Computed values

Crystal	Space group	Case	Method	Remark	Surface energy [J/m²]
Zr3OsO	No. 63	(130) surface	r2SCAN	-	1.82
Cu6Sn5	No. 15	(132) surface	r2SCAN	-	0.84
Sb8Te9	No. 166	(10-11) surface	r2SCAN+D4	perhaps lowered by a distortion	0.36
TlAlSe2	I4/mcm	(100) surface	r2SCAN	-	0.20
CaYPt4Si4	No. 99	(101) surface	r2SCAN	-	1.33
Rb2TaNiS4	No. 15	(201) surface	r2SCAN+rVV10	-	0.29
Lu3Co2Si3	Cmcm	(010) surface	r2SCAN	-	1.31
CaHo2ZrN4	No. 42	(100) surface	r2SCAN	-	2.26
Ca2Rh3Ge5	No. 72	(021) surface	r2SCAN	-	1.09
RhIr2	No. 71	(110) surface	r2SCAN	-	2.46
C4H4N2S2	No. 14	(031) surface	r2SCAN+rVV10	-	0.23
Ta3Nb8SbO28F4	No. 65	(023) surface	r2SCAN	-	1.05